HSE06 run on rutile magnesium fluoride [P4_2/mnm], Er incorporated on the Mg sublattice finished: d_min(Er–F), q = +1 = 2.13 Å, displacement of Er from the lattice site in charge state +1 = 0.01 Å, d_min(Er–F), q = 0 = 2.15 Å, displacement of Er from the lattice site in charge state 0 = 0.01 Å, d_min(Er–F), q = -1 = 2.14 Å, displacement of Er from the lattice site in charge state -1 = 0.40 Å